ordered In2S1.5SeTe0.5 (Cm), arsenic-for-selenium substitution (site 1 of 2), 1 in 6 by DFT (LDA) => density of states within about 0.4 eV of the Fermi level 0.283 states/eV per atom
alpha-Cr5Al8 by DFT (LDA) => density of states within about 0.4 eV of the Fermi level 0.935 states/eV per atom, spin polarisation near the Fermi level -4.54 %, largest spin moment on one atom 1.511 μB
Sc5NO5 (C2/m) by DFT-PBEsol => density of states within about 0.4 eV of the Fermi level 0.239 states/eV per atom
ordered SrZn2In0.5Al1.5 (P-4m2), neutral strontium interstitial, 30-atom cell by DFT-HSE06 => density of states within about 0.4 eV of the Fermi level 0.319 states/eV per atom
SnSTe (Imma), neutral tellurium vacancy, 36-atom cell by HSE03 => density of states within about 0.4 eV of the Fermi level 0.193 states/eV per atom
WCrB (Immm), neutral W vacancy, 30-atom cell by DFT-PBEsol => density of states within about 0.4 eV of the Fermi level 0.548 states/eV per atom
Zr3AgZn2 (P4/mmm), neutral Ag-on-Zr antisite (13-fold site), 24-atom cell by r²SCAN+SOC => density of states within about 0.4 eV of the Fermi level 0.714 states/eV per atom
Zr2NbCN2 (I4/mmm), neutral niobium vacancy, 30-atom cell by DFT-HSE06 => density of states within about 0.4 eV of the Fermi level 0.168 states/eV per atom
Mo2VSe6 (Cm) by r²SCAN+D3(BJ) => density of states within about 0.4 eV of the Fermi level 0.384 states/eV per atom
Pt5Pd7 (Cm) by DFT-HSE06 => density of states within about 0.4 eV of the Fermi level 1.221 states/eV per atom
Ni6Cu5Al (Immm) by DFT-r2SCAN => density of states within about 0.4 eV of the Fermi level 0.992 states/eV per atom
K4W2OCl10 (Fmmm), sulfur-for-chlorine substitution (3-fold site), 1 in 20 by DFT-PBEsol (remark: doubtful: it relaxed to a cell whose proportions differ from the given one's by over 8%) => density of states within about 0.4 eV of the Fermi level 0.543 states/eV per atom
MnRhCoGe (F-43m) by DFT-r2SCAN => density of states within about 0.4 eV of the Fermi level 0.293 states/eV per atom, spin polarisation near the Fermi level 64.56 %, largest spin moment on one atom 3.603 μB
FePdNi2N (P4/mmm), zinc-for-iron substitution, 1 in 6 by DFT-PBEsol => density of states within about 0.4 eV of the Fermi level 0.940 states/eV per atom, spin polarisation near the Fermi level -40.25 %, net spin moment of the cell 19.43 μB, largest spin moment on one atom 2.628 μB
TiTa2Si2 (P4/mbm), antimony-for-silicon substitution, 1 in 12 by DFT-HSE06 => density of states within about 0.4 eV of the Fermi level 0.317 states/eV per atom
MgZr3 (Pmmn), neutral magnesium interstitial, 32-atom cell by HISS => density of states within about 0.4 eV of the Fermi level 0.674 states/eV per atom